Crystal  Symmetry  System  Theory  Remark  ΔE relative to the FM-initialized calculation [meV per Fe atom]
Sr2Fe3O5  Cmmm  ↑↓↑↓ spin stacking of (100) planes  SOGGA11  doubtful: it includes the strain energy of another functional's geometry  30.56
Fe4PdPtB4  P4/m  non-spin-polarized  WC  doubtful: it includes the strain energy of another functional's geometry  160.5
Fe9Ge  C2/m  non-spin-polarized  r2SCAN  doubtful: it includes the strain energy of another functional's geometry  807.5
RaSrCaFeS6  F-43m  non-spin-polarized  optB88-vdW  doubtful: it includes the strain energy of another functional's geometry  579.9
Y3Fe2B2N3  I4/mmm  ↑↓↑↓ spin stacking of (101) planes  MS1  doubtful: it includes the strain energy of another functional's geometry  278.2
Sc2FeZn4Ge2  I4/mmm  spins alternating (101) planes  HSE06  doubtful: it includes the strain energy of another functional's geometry  24.14
Nb3WFe2  P4/mmm  ↑↓↑↓ spin stacking of (110) planes  vdW-DF-cx  doubtful: it includes the strain energy of another functional's geometry  30.94
Fe2Pt3Al  Cmmm  no spin  MS0  doubtful: it includes the strain energy of another functional's geometry  992.2
Fe3N2  I4/mmm  ↑↓↑↓ spin stacking of (110) planes  PBEsol+SOC  doubtful: it includes the strain energy of another functional's geometry  57.73
Sr2FeWO6  Fm-3m  non-spin-polarized  PBEsol  doubtful  -253.5
LiFeI4  P2/m  spins alternating (001) planes  MS1  doubtful: it includes the strain energy of another functional's geometry  -15.04
Fe2AlGe  Fmm2  non-spin-polarized  BEEF-vdW  doubtful: it includes the strain energy of another functional's geometry  0.36
Fe6BP2  P-62m  non-spin-polarized  RPA@PBEsol  doubtful: it includes the strain energy of another functional's geometry  250.8
Pd3Fe7  C2/m  non-spin-polarized  HSEsol  doubtful: it includes the strain energy of another functional's geometry  2316
L12 FePd3  -  ↑↓↑↓ spin stacking of (110) planes  LDA  doubtful: it includes the strain energy of another functional's geometry  35.63
Hf4FeZn3  P4/mmm  spins alternating (001) planes  LDA  doubtful: it includes the strain energy of another functional's geometry  2.33
FePtF6  P-31c  non-spin-polarized  r2SCAN  -  1675
LaFe4Al8  I4/mmm  non-spin-polarized  OFR2  doubtful: it includes the strain energy of another functional's geometry  330.1
FeNbF6  Fm-3m  ↑↓↑↓ spin stacking of (311) planes  r2SCAN  doubtful: it includes the strain energy of another functional's geometry  256.8
Fe6AlGe  P-6m2  ↑↓↑↓ spin stacking of (0001) planes  WC  doubtful: it includes the strain energy of another functional's geometry  101.9
Sc2Fe2CSn2  C2/m  ↑↓↑↓ spin stacking of (010) planes  LDA  doubtful: it includes the strain energy of another functional's geometry  -40.64
Ba2FeF6  I4/mmm  no spin  LDA+U  doubtful: it includes the strain energy of another functional's geometry  1732
BaLa2FeS5  I4/mcm  non-spin-polarized  PBEsol  -  755.1
Fe2Sn  P-3m1  non-spin-polarized  MS0  doubtful: it includes the strain energy of another functional's geometry  441.7
NbFe2  Fd-3m  non-spin-polarized  LAK  doubtful: it includes the strain energy of another functional's geometry  667.4
Cd3Y4Fe2  P2/m  spins alternating (010) planes  HSE06  doubtful: it includes the strain energy of another functional's geometry  228.2
Fe2Pd7  Fmmm  non-spin-polarized  PBEsol  doubtful  1078
Fe5Ge  P-3m1  non-spin-polarized  LDA+SOC  doubtful: it includes the strain energy of another functional's geometry  155.9
Fe6Si  R-3m  non-spin-polarized  rSCAN  doubtful: it includes the strain energy of another functional's geometry  885.1
Fe3Ge  Fm-3m  no spin  LDA  doubtful: it includes the strain energy of another functional's geometry  279.2
Ta3Nb2Fe  Cmmm  ↑↓↑↓ spin stacking of (010) planes  HSE06  doubtful: it includes the strain energy of another functional's geometry  -65.50
CdFeC2O6  R-3  spins alternating (10-10) planes  PBEsol  doubtful: the cells may be in different spin or electronic states, so their differences needn't come from the stated change  -31.39